## ordered Sn0.2Si0.4Ge0.4 [Cm]
MACE-MPA-0 (machine-learned potential) results
bulk modulus: 67 GPa

## ordered Sn2.5Ge0.5C2 [I-4]
PET-OMat-S+D3(BJ) (machine-learned potential) results
bulk modulus: 101 GPa

## Ta5NbN6 (tantalum niobium nitride) [P-62m]
GGA-PBEsol results
bulk modulus: 332 GPa

## MgZn5O6 (magnesium zinc oxide) [P31m]
GGA-PBE results
bulk modulus: 127 GPa

## ordered Ti3Mo0.5W0.5CN [C2]
PET-MAD-S 1.6 (machine-learned potential) results
bulk modulus: 200 GPa

## ordered GaP0.8Sb0.2 [I-4m2]
SevenNet-0 (machine-learned potential) results
bulk modulus: 66 GPa

## ordered InP0.5Sb0.5 [P3m1]
PET-OMat-S+D3(BJ) (machine-learned potential) results
bulk modulus: 49 GPa

## ScSi2TaO8 [I-4m2]
SevenNet-0 (machine-learned potential) results
bulk modulus: 214 GPa

## Pt5PdSi3 (platinum palladium silicide) [C2]
PET-OMat-S (machine-learned potential) results
bulk modulus: 191 GPa

## L12 AlCu3
PET-OMat-S (machine-learned potential) results
bulk modulus: 120 GPa

## ordered Zn0.25Cd0.75O [P-43m]
SevenNet-l3i5 (machine-learned potential) results
bulk modulus: 107 GPa

## NbVO5 [Cc]
PET-OMat-S (machine-learned potential) results
bulk modulus: 100 GPa